According to HISS, an O vacancy near the interface of the (001) face of monoclinic ZrO<sub>2</sub> on amorphous SiO<sub>2</sub> (1.5 Å into the monoclinic ZrO2 from interface 1, at a site bonded to 3 Zr) (remark: one site in one model; one charge is only metastable; the same calculation in HSE06 missed its lab check) has an ε(-1/-2) − E<sub>VBM</sub> (monoclinic ZrO<sub>2</sub>) of 6.46 eV.